At the MS-PBEl level, Sc₈As₃PSe₄ (No. 166) shows a density of states within about 0.4 eV of the Fermi level of 0.392 states/eV per atom.

According to DFT-r2SCAN, Ir_Co in GaPdCoTi (No. 216) (1 in every 8 substituted) has a density of states within about 0.4 eV of the Fermi level of 0.433 states/eV per atom, a spin polarisation near the Fermi level of 9.32 %, a net spin moment of the cell of 13.1 μB and a largest spin moment on one atom of 1.699 μB.

At the DFT-r2SCAN level, O_N (3-fold site) in a sheet of ditungsten trinitride (1 in every 21 substituted) shows a density of states within about 0.4 eV of the Fermi level of 0.300 states/eV per atom.

At the DFT (LDA) level, AgSc₃Mg₂ (No. 123) shows a density of states within about 0.4 eV of the Fermi level of 1.150 states/eV per atom.

At the DFT-r2SCAN level, Pd₄WV (No. 123) shows a density of states within about 0.4 eV of the Fermi level of 0.824 states/eV per atom.

According to DFT-PBEsol, Li_Pd (next to 2 Cu, 3 In and 7 Pd) in InCuPd₄ (No. 12) (1 in every 24 substituted) has a density of states within about 0.4 eV of the Fermi level of 0.511 states/eV per atom.

According to optB88-vdW, RhPt3Zn4 (P4/mmm) has a density of states within about 0.4 eV of the Fermi level of 0.262 states/eV per atom.

According to vdW-DF3-opt2, In_Ga in niobium gallium carbide (No. 166) (1 in every 7 substituted) has a density of states within about 0.4 eV of the Fermi level of 0.475 states/eV per atom.

At the rSCAN level, cadmium oxide (No. 225) (remark: doubtful: the average over energy may be far from the value at the Fermi level itself, and can even change the other way) shows a density of states within about 0.4 eV of the Fermi level of 0.235 states/eV per atom.

According to TM, NbTiPb₂O₆ (No. 123) has a density of states within about 0.4 eV of the Fermi level of 0.269 states/eV per atom.

According to r2SCAN+SOC, AlSc₂N (No. 194) has a density of states within about 0.4 eV of the Fermi level of 0.507 states/eV per atom.

According to DFT-r2SCAN, Zn₅Au₂Pd (No. 12) has a density of states within about 0.4 eV of the Fermi level of 0.222 states/eV per atom.